## germanium interstitial (Ge_i) in the vicinity of the interface between HfO$_{2}$/SiO$_{2}$ and Si$_{0.75}$Ge$_{0.25}$(001) coherently strained to silicon, 2.3 Å into the amorphous SiO2 from interface 4, the lower (001) face of Si0.75Ge0.25 against SiO2, bonded to 3 O at charge +2, bonded to 1 H + 1 O + 1 Si at charge 0
r2SCAN results
remark: one site in one model; one charge is only metastable; the same calculation in HSE06 missed its lab check
defect transition level (+2/+1) above E$_{V}$ of Si$_{0.75}$Ge$_{0.25}$: -0.35 eV

## Sb on Si's site near the interface of SiO2 on Si0.75Ge0.25(001) strained to Si, at a depth of 1.7 Å in amorphous SiO$_{2}$ from interface 1, 4-fold coordinated by O
TASK results
remark: one site in one model; includes a wider rearrangement of the stack; the same calculation in HSE06 missed its lab check
defect transition level (0/-1) above E$_{V}$ of Si$_{0.75}$Ge$_{0.25}$: 0.33 eV